Simulation summary

compound; case; method; remark; thermodynamic threshold energy at 0 K [eV]
the gas-phase dissociative electron attachment e⁻ + GeCl2(OH)2 → GeCl2(OH) + OH⁻; -; B2GP-PLYP-D3(BJ)//ωB97X-D3(BJ); not checked against measurements; 2.51
gas-phase electron-impact dissociative ionization e + GaF(OH) → GaF⁺ + OH + 2e; -; r²SCAN-D4//ωB97X-D3(BJ); not checked against measurements; 12.51
gas-phase ion-pair formation e⁻ + Ir(CO)(PMe3) → Ir(PMe3)⁻ + CO⁺ + e⁻; -; B2GP-PLYP-D3(BJ)//ωB97X-D3(BJ); "not checked against measurements; includes a large, rough spin-orbit shift; a ground state's spin is unsure"; 16.07
gas-phase EI fragmentation pathway GeOI + e⁻ → GeI + O⁺ + 2e⁻; -; B2GP-PLYP-D3(BJ)//ωB97X-D3(BJ); not checked against measurements; 17.71
the gas-phase dissociative electron attachment e⁻ + Zr(SiH3)(OMe)3 → Zr(OMe)3⁻ + SiH3; -; ωB97M-V//ωB97X-D3(BJ); not checked against measurements; 2.43
gas-phase ion-pair formation e⁻ + AsH2(NMe2) → AsH(NMe2)⁺ + H⁻ + e⁻; -; PBE0-D3(BJ)//ωB97X-D3(BJ); not checked against measurements; 8.98
gas-phase dissociative electron attachment e⁻ + GaMe2(Me-amd) → GaMe2 + Me-amd⁻; Me-amd: N,N'-dimethylacetamidinato; r²SCAN-D4//ωB97X-D3(BJ); not checked against measurements; 2.39
gas-phase dissociative electron attachment e⁻ + SiMe3(OCH2CF3) → SiMe3⁻ + OCH2CF3; -; B2GP-PLYP-D3(BJ)//ωB97X-D3(BJ); not checked against measurements; 4.38
dissociative ionization of gas-phase OsH4 by electron impact to give OsH3⁺ + H + 2e⁻; -; PBE0-D3(BJ)//ωB97X-D3(BJ); not checked against measurements; 11.30
gas-phase dissociative electron attachment e⁻ + SiMe3(dmae) → SiMe3 + dmae⁻; dmae: 2-dimethylaminoethoxo; B2GP-PLYP-D3(BJ)//ωB97X-D3(BJ); not checked against measurements; 3.27
dissociative ionization of gas-phase CHClBr2 by electron impact to give CHClBr⁺ + Br + 2e⁻; -; r²SCAN-D4//ωB97X-D3(BJ); -; 10.60
electron-induced dipolar dissociation of gaseous Si2HCl5 into Cl⁻ and rearranged SiCl3SiHCl⁺; parent molecule: pentachlorodisilane; CCSD(T)//ωB97X-D3(BJ); not checked against measurements; 8.61
gas-phase electron-impact dissociative ionization e + MoH(CO)2 → MoH(CO)⁺ + CO + 2e; -; r²SCAN-D4//ωB97X-D3(BJ); not checked against measurements; 9.29
gas-phase dissociative ionization e⁻ + HfCl2(NMe2) → HfCl(NMe2) + Cl⁺ + 2 e⁻; -; CCSD(T)//ωB97X-D3(BJ); "not checked against measurements; the spin-orbit correction may lower a closed shell slightly too much"; 17.98
dissociative ionization of gaseous Co(CO)(NO)(PH3) by electron impact to give Co(CO)(NO) + PH3⁺ + 2 e⁻; -; ωB97M-V//ωB97X-D3(BJ); "not checked against measurements; spin-contaminated"; 10.91
gas-phase dissociative ionization e⁻ + Hf(NH2)3(NMe2) → Hf(NH2)3 + NMe2⁺ + 2 e⁻; -; ωB97M-V//ωB97X-D3(BJ); "not checked against measurements; a ground state's spin is unsure; the ion is taken intact, though it has a lower isomer"; 12.89